Computed values

r²SCAN+rVV10//rev-vdW-DF2 gives the decomposition of adsorbed HCl to Cl and H adatoms on Si-terminated tetragonal-phase MoSi<sub>2</sub>(112) already carrying 9.7 F adatoms per square nanometer (1.24 nm² surface supercell) (remark: not checked against measurements; the surface itself rearranges; the layer rearranges into a higher form than its reference, and a lower one may exist; may include a further rebuilding of the surface) a ΔE<sub>rxn</sub> (species adsorbed separately) of -0.58 eV.
LAK on r²SCAN geometries predicts that an O atom (bonded to 1 In, 1 Ga and 1 Zn; 3.26 Å from the defect) at an O vacancy (charge +2; the missing O was bonded to 1 In and 3 Zn; nearest metals Zn at 2.0 Å, In at 2.2 Å, Zn at 2.4 Å, Zn at 2.7 Å and Zn at 3.3 Å) in amorphous InGaZnO4 (remark: such values missed their lab check; a learned potential made the glass; includes a lasting rearrangement of the glass; the sign means little, as η is near 1) has a ¹⁷O quadrupolar coupling constant C_Q of -2.86 MHz.
optB88-vdW//rev-vdW-DF2 predicts that loss of a C atom from CCCCC* to the Mo(321) surface, leaving CCCC* + C* (remark: the same calculation in rev-vdW-DF2 missed its lab check) has an E<sub>TS</sub> − E<sub>IS</sub>, with the adsorbed reactant as initial state of 0.73 eV.
LDA predicts that rutile TiO2 with 1 Al for Ti and 1 interstitial H in 8 formula units (lowest arrangement found, (101) film clamped to the lattice of IrO2, space group P1, the ideal rutile cell's axes, single domain at 0 K and fixed strain) (remark: the same calculation in r2SCAN+rVV10 missed its lab check; for one orientation of the dopants; undoped rutile TiO2 comes out much too soft) has a ΔD/(ε<sub>0</sub> ΔE) normal to the film between E = ±1 MV/cm of 114, an induced out-of-plane polarisation at a field of 1 MV/cm, in the stiffer sense of 9.85 μC/cm2 and an out-of-plane W<sub>st</sub> at 1 MV/cm (stiffer field polarity) of 4.75 J/cm³.
rev-vdW-DF2//r²SCAN+rVV10 predicts that MoO2Cl2 adsorbed on a full inhibitor layer of trimethoxy(propyl)silane (bound by Si(nPr)(OMe)3 + H* → SiC5H13O2* + CH4O; 2.5 per nm²), less one molecule per cell, on a-HfO<sub>2</sub> with a surface OH coverage of 6.7 per nm² (1.19 nm² surface unit cell) (remark: not checked against measurements; includes a rearrangement of the surface; one patch of a glass that a learned potential made) has an adsorption energy for molecular (undissociated) adsorption, negative if favorable of -1.27 eV.
harmonic transition-state theory on optB88-vdW//rev-vdW-DF2 predicts that I loss from SiBr<sub>3</sub>I* to give SiBr<sub>3</sub>* and I* on Si-terminated C49-TiSi<sub>2</sub>(021) (a axis shortest, b axis longest) (remark: the same calculation in rev-vdW-DF2 missed its lab check on barriers) has a base-10 logarithm of the forward reaction rate constant in s⁻¹ at 200 °C of 12.3, a base-10 logarithm of the forward reaction rate constant in s⁻¹ at 300 °C of 12.3, a base-10 logarithm of the forward reaction rate constant in s⁻¹ at 400 °C of 12.3, a log10 of the reverse rate coefficient in s⁻¹ per surface site at 300 °C, for unit coverages of the reacting species of 0.6 and a base-10 logarithm of the reactive sticking coefficient at 300 °C of 0.0.
r2SCAN predicts that a germanium atom occupying a zirconium lattice site (GeZr) in monoclinic ZrO<sub>2</sub> (P2<sub>1</sub>/c, No. 14) (lowest formation energy configuration for each q) (remark: the supercell may bias an open shell's anisotropy; not checked against measurements) has a lowest principal value of the elastic dipole tensor for q = +1, E<sub>F</sub> = E<sub>VBM</sub> (positive = expansive) of -13.8 eV, a middle of the three eigenvalues of the elastic dipole P, charge state q = +1, Fermi level pinned at the VBM, P > 0 for expansion of -5.3 eV and a maximum eigenvalue of the elastic dipole tensor P<sub>ij</sub> for q = +1 and E<sub>F</sub> = E<sub>VBM</sub> (positive = expansive) of -0.3 eV.
transition-state theory on ωB97M-V//r²SCAN+rVV10 with a CCSD(T) cluster correction gives the etch step (*O)3Si(OH) + SF4(g) → (*O)3SiF + SF3(OH)(g) (SF4 replacing OH) on amorphous SiO2 with 4.1 OH per nm² (at a site where one Si atom starts bonded to O at 1.59, O at 1.61, O at 1.64, O at 1.65 Å, 1.45 nm² cell) (remark: r2SCAN+rVV10 missed its lab check on barriers; one patch of a glass that a learned potential made; one site of one small amorphous model; the surface is metastable, as it has a lower form) a log10 of the rate per empty site in s⁻¹ for gas-phase reactant at 1 Torr crossing the barrier at 25 °C of -14.1, a log10 of the rate per empty site in s⁻¹ for gas-phase reactant at 1 Torr crossing the barrier at 250 °C of -7.7, a log10 of the rate per empty site in s⁻¹ for gas-phase reactant at 1 Torr crossing the barrier at 600 °C of -4.1, a lg(k/s⁻¹) at 25 °C, reactant already adsorbed of -9.3, a lg(k/s⁻¹) at 250 °C, reactant already adsorbed of -0.2 and a lg(k/s⁻¹) at 600 °C, reactant already adsorbed of 4.7.
transition-state theory on PBEsol with r²SCAN+rVV10's prefactor gives a single Ru adatom supported on a WS<sub>2</sub> monolayer sheet (remark: the same calculation in r2SCAN+rVV10 missed its lab check on barriers) a single-path hopping rate in the most favourable direction at 25 °C of 2.8e-08 s⁻¹, a single-path hopping rate in the most favourable direction at 100 °C of 0.00044 s⁻¹, a single-path hopping rate in the most favourable direction at 250 °C of 27 s⁻¹ and a single-path hopping rate in the most favourable direction at 400 °C of 13000 s⁻¹.
HSE06-D3(BJ)//r²SCAN+rVV10 gives the reaction [C5H7O2]* + MoO2Br2 → Br* + [C5H7O2]MoO2Br at a full inhibitor layer of acetylacetone (enol) (bound by Hacac + NH2* → C5H7O2* + NH3; 3.4 per nm²) on amorphous Si<sub>3</sub>N<sub>4</sub>, surface groups: 4.3 NH<sub>2</sub>/nm² + 4.3 NH/nm² (1.16 nm² surface unit cell) (remark: not checked against measurements; a higher saddle may lie on the way; its edge-sharing tetrahedra may be unusually reactive; one patch of a glass that a learned potential made; the slab has a lower form) an energy of the transition state with respect to the separated reactants of 2.59 eV and an E<sub>TS</sub> − E<sub>IS</sub>, with the adsorbed state as initial state (IS) of 3.61 eV.
CCSD(T)//ωB97X-D3(BJ) gives the gas-phase dissociative ionization e⁻ + NEt2 → CH3CHNCH2CH3 + H⁺ + 2 e⁻ (parent molecule: diethylaminyl radical) (remark: not checked against measurements) a thermodynamic threshold energy at 0 K of 14.82 eV.
DD-RSH-CAM gives a carbon atom occupying a gallium lattice site (CGa) in CuAu-ordered AlGaAs<sub>2</sub> (chemically ordered alloy) (remark: this method missed its lab check on levels) a zero-phonon line (ZPL) for hole capture at q = 0 of 1.27 eV, a reorganization energy for hole capture by the q = 0 defect of 0.20 eV, a mean phonon energy E<sub>ph</sub> for capture of a hole by the 0 charge state of 31 meV, a Huang–Rhys factor S (lower bound, hole capture, q = 0) of 6.5, a classical activation barrier to radiationless hole capture at a centre of charge 0 of 1.44 eV and a photoluminescence peak energy for radiative recombination of a valence-band hole with the defect in charge state 0 of 1.07 eV.
DD-RSH-CAM predicts that a beryllium atom occupying an aluminum lattice site (BeAl) in AlN (remark: this method missed its lab check on levels) has a zero-phonon line energy E<sub>ZPL</sub> for capture of an electron by the defect with charge 0 of 4.64 eV, a Franck–Condon shift for electron capture at charge 0 of 1.25 eV, an average phonon energy ⟨ħω⟩ for electron trapping at a defect of charge 0 of 64 meV, a S (Huang–Rhys, lower bound) for e⁻ capture at q = 0 of 19.5, a classical electron capture barrier for charge state 0 of 2.29 eV and an emission peak energy for radiative electron capture in charge state 0 of 3.39 eV.
B2GP-PLYP-D3(BJ)//ωB97X-D3(BJ) predicts that the gas-phase dissociative ionization e⁻ + SiH(NHtBu) → Si(NHtBu) + H⁺ + 2 e⁻ (remark: not checked against measurements) has a thermodynamic threshold energy at 0 K of 16.70 eV.
ωB97X-D3(BJ) gives the gas-phase ligand exchange Ru(C2H5)Cp(CO)2 + AlCl3 → Ru(C2H5)Cl(CO)2 + AlCpCl2 a molar reaction entropy Δ<sub>r</sub>S at T = 298 K and p = 1 bar of 33.6 J/(mol K) and a ΔZPE_rxn of -2.7 kJ mol⁻¹.
r2SCAN gives a Ga atom (bonded to 4 O; 3.16 Å from the defect) at an O vacancy holding one H (charge +1; as H on metal; the missing O was bonded to 1 In, 1 Ga and 1 Zn; nearest metals Ga at 2.0 Å, Zn at 2.0 Å, In at 2.2 Å, In at 3.2 Å and In at 3.3 Å) in amorphous mixed oxide of indium, gallium and zinc in the atomic proportions 4:2:3 (remark: not checked against measurements; a learned potential made the glass; includes a lasting rearrangement of the glass; without the cell's charged background, about 0.2 eV higher per unit of positive charge; with the core hole its sign may differ) an initial-state Ga 1s core-level shift (CLS) from the mean Ga binding energy in the defect-free film of -0.45 eV and an initial-state Ga 1s core-level shift (CLS) from the same atom's binding energy in the pristine structure of -0.11 eV.